1. La2Pd2O7 [Fd-3m]: r²SCAN averaged LO-phonon energy ELO 40 meV
2. SnN2Se2 [C2/m]: r2SCAN+rVV10 (remark: without LO-TO splitting) highest phonon wavenumber at q = 0 (without LO–TO splitting) 2399 cm⁻¹